Simulation summary

We ran rev-vdW-DF2 on a Se_N center (site 1 of 2) in cubic trimagnesium dinitride (sublattice concentration 1/16) (remark: doubtful: it includes the strain energy of another functional's geometry) and found that its substitution energy is 1.68 eV.
We ran r2SCAN on a Sc_V center (site 2 of 2) in WV2IrO8 (space group Imm2) (sublattice concentration 1/6) and found that its substitution energy is -2.36 eV.
We ran HSE06 on an Al_Ga center in Hf4FeGa (space group P4/mcc) (sublattice concentration 1/4) and found that its substitution energy is 0.40 eV.
When a Br_F center in potassium fluoride (space group Pm-3m) (sublattice concentration 1/16) is calculated with MS2 (remark: doubtful: it includes the strain energy of another functional's geometry), the substitution energy is 2.75 eV.
When a F_O center in La2Cd2PSbO2 (space group P4mm) (sublattice concentration 1/8) is calculated with r2SCAN+D3(BJ)-ATM, the substitution energy is 0.58 eV.
When Ga substituting for Cd in UCdO4 (space group R-3m) (1 in 4) is calculated with r2SCAN, the substitution energy is -0.34 eV.
When As substituting for Te (site 2 of 3) in Pb2SeTe (space group Pm) (1 in 6) is calculated with r2SCAN+rVV10 (remark: doubtful), the substitution energy is 1.14 eV.
When Sn substituting for Zr in La2Zr2O7 (space group Fd-3m) (1 in 8) is calculated with r2SCAN, the substitution energy is 5.48 eV.
When a Pd_Ag center (site 1 of 2) in Ag4Al5 (space group P-1) (sublattice concentration 1/16) is calculated with MS-PBEl (remark: doubtful: it includes the strain energy of another functional's geometry), the substitution energy is -1.46 eV.
We ran r2SCAN+D4 on a F_H center (site 1 of 3) in FrRb4H5 (space group Immm) (sublattice concentration 1/15) and found that its substitution energy is -5.15 eV.
We ran r2SCAN+rVV10 on Cl substituting for O (next to 2 Cu) in Sr2CuO3 (space group Immm) (1 in 15) (remark: doubtful: it includes the strain energy of another functional's geometry) and found that its substitution energy is 2.46 eV.
We ran HSE06 on Li substituting for Ti in TiAu4 (space group C2/m) (1 in 6) and found that its substitution energy is -0.43 eV.
We ran PBEsol on Sr substituting for La in La2Zn4Ga3Sn (space group C222) (1 in 6) and found that its substitution energy is 0.71 eV.
When a Cl_N center in Hf2Zr2CN (space group Cmmm) (sublattice concentration 1/4) is calculated with r2SCAN+D3(BJ), the substitution energy is 2.87 eV.
When Au substituting for Ge in MgGeP2 (space group I-42d) (1 in 8) is calculated with r2SCAN+rVV10, the substitution energy is 2.61 eV.
We ran rVV10 on a S_Se center (site 2 of 4) in 6R-tantalum(IV) selenide (sublattice concentration 1/16) and found that its substitution energy is -0.71 eV.
When a Ti_Sb center (6-fold site) in Sb4Te3 (space group R-3m) (sublattice concentration 1/16) is calculated with PBEsol, the substitution energy is -0.87 eV.
When a Zr_Al center in NiAs-type aluminium arsenide (space group P63/mmc) (sublattice concentration 1/18) is calculated with PET-OMat-S (machine-learned potential), the substitution energy is -1.55 eV.
We ran r2SCAN on a Mg_Co center in marcasite-type cobalt diselenide (sublattice concentration 1/8) and found that its substitution energy is -1.06 eV.
We ran PBEsol+D3 on a Ge_Si center in high-pressure clinoenstatite (magnesium metasilicate) (space group C2/c) (sublattice concentration 1/12) (remark: doubtful: it includes the strain energy of another functional's geometry) and found that its substitution energy is 3.61 eV.
We ran MACE-MPA-0 (machine-learned potential) on a Bi_Te center in BaH2TeO2F4 (space group Pmn21) (sublattice concentration 1/4) and found that its substitution energy is -0.50 eV.
When a Pd_Pt center in Ir2Pt (space group P-3m1) (sublattice concentration 1/9) is calculated with r2SCAN, the substitution energy is 0.01 eV.
We ran BEEF-vdW on a Sn_Te center in hexagonal gallium monotelluride (sublattice concentration 1/16) and found that its substitution energy is 1.83 eV.
When a Cd_Co center in Co3Si (space group P63/mmc) (sublattice concentration 1/18) is calculated with PBEsol, the substitution energy is 2.42 eV.
We ran HSE06 on a Sb_Se center in a sheet of Mg2SeI2 (sublattice concentration 1/7) and found that its substitution energy is 3.11 eV.
We ran r2SCAN on Ni substituting for Pd (site 4 of 4) in YPd9In2 (space group P4/mmm) (1 in 18) and found that its substitution energy is 0.80 eV.
We ran SCAN+rVV10 on Sb substituting for Te (site 1 of 4) in HfTiSe2Te2 (space group P3m1) (1 in 12) (remark: doubtful: it includes the strain energy of another functional's geometry) and found that its substitution energy is 1.30 eV.
When Br substituting for O (site 2 of 6) in Sc3ZrO6 (space group P21/m) (1 in 24) is calculated with PBEsol, the substitution energy is 6.66 eV.
We ran PBEsol on a Zn_Ga center (site 3 of 4) in In3Ga4P5As2 (space group R3m) (sublattice concentration 1/12) (remark: doubtful: it relaxed to a cell whose proportions differ from the given one's by over 8%) and found that its substitution energy is 0.52 eV.
We ran r2SCAN+SOC on a Mg_Ag center in AgInGa5 (space group P4/mmm) (sublattice concentration 1/8) (remark: doubtful: it includes the strain energy of another functional's geometry) and found that its substitution energy is -0.51 eV.
We ran PBEsol on a Ru_Rh center in TiVRhGa (space group F-43m) (sublattice concentration 1/8) and found that its substitution energy is 0.42 eV.
When a Zr_Hf center (site 2 of 4) in Hf4S3Se4Te (space group P3m1) (sublattice concentration 1/12) is calculated with r2SCAN+D3(BJ), the substitution energy is -0.04 eV.